Mg4 O7 Zn3 (R3m)
functional: GGA-PBE
remark: doubtful: it includes the strain energy of another functional's geometry
energy relative to the R-3m order with 43% unlike pairs: 1.179 meV/atom